HSE06 with spin-orbit coupling run on trigonal GeSb4Te7 finished: ΔE_g (smallest vertical gap minus band gap, HSE06 with SOC) = 0.00 eV, E_g(HSE06) − E_g(HSE06+SOC) = 0.42 eV